| crystal | system | theory | remark | result |
|---|---|---|---|---|
| amorphous gallium zinc oxide with an atomic Ga:Zn ratio of 1:2 | Ga atom (neighbours O at 1.83, 1.90 and 1.91 Å; nearest metal Ga at 3.12 Å; 1.72 Å from the defect) with the most spin in its sphere at an O vacancy holding one H (charge 0; as H on metal; the missing O was bonded to 3 Ga; nearest metals Ga at 1.7 Å, Ga at 1.9 Å, Ga at 2.3 Å, Zn at 3.4 Å and Zn at 3.7 Å) | r²SCAN | a learned potential made the glass; it may ionize in a larger cell; this form is never the stable one in HSE06 | net s spin on the atom (in its PAW sphere) 0.153 electrons; net p spin on the atom (in its PAW sphere) 0.100 electrons; net d spin on the atom (in its PAW sphere) 0.002 electrons |
| amorphous In-Ga-Zn oxide (In:Ga:Zn = 3:1:1) | In atom (neighbours O at 2.09, 2.11, 2.15 and 2.21 Å; nearest metal In at 3.15 Å; 2.01 Å from the defect) with the most spin in its sphere at an O vacancy with one H 3.0 Å away (charge 0; as H on metal; the missing O was bonded to 2 In, 1 Ga and 1 Zn; the metals nearest to the vacant site are In at 2.0 Å, In at 2.1 Å, In at 2.5 Å, Zn at 2.6 Å and Ga at 3.2 Å) | HSE06 on r2SCAN geometries | a learned potential made the glass; this form is never the stable one in HSE06 | net s spin on the atom (in its PAW sphere) 0.090 electrons; net p spin on the atom (in its PAW sphere) 0.063 electrons; net d spin on the atom (in its PAW sphere) 0.010 electrons |
| Ga₂O₃ in the amorphous phase | O atom (neighbours Ga at 1.89 Å (which has 4 O), Ga at 1.97 Å (4 O), Ga at 2.02 Å (4 O); 2.01 Å from the defect) at an O vacancy (charge +1; the missing O was bonded to 3 Ga; nearest metals Ga at 1.9 Å, Ga at 2.2 Å, Ga at 3.1 Å, Ga at 3.1 Å and Ga at 3.2 Å) | HSE06 on r2SCAN geometries | a learned potential made the glass; this form is never the stable one in HSE06 | net s spin on the atom (in its PAW sphere) 0.012 electrons; net p spin on the atom (in its PAW sphere) 0.072 electrons |
| amorphous gallium zinc oxide with an atomic Ga:Zn ratio of 2:1 | O atom (neighbours Ga at 1.90 Å (which has 3 O), Ga at 1.93 Å (5 O), Zn at 2.12 Å (4 O), Ga at 2.14 Å (5 O); 3.04 Å from the defect) at an O vacancy holding one H (charge 0; as H on metal; the missing O was bonded to 2 Ga and 2 Zn; nearest metals Ga at 1.8 Å, Ga at 2.0 Å, Zn at 2.1 Å, Zn at 2.7 Å and Zn at 2.8 Å) | r²SCAN | a learned potential made the glass; this form is never the stable one in HSE06 | net s spin on the atom (in its PAW sphere) 0.009 electrons; net p spin on the atom (in its PAW sphere) 0.064 electrons |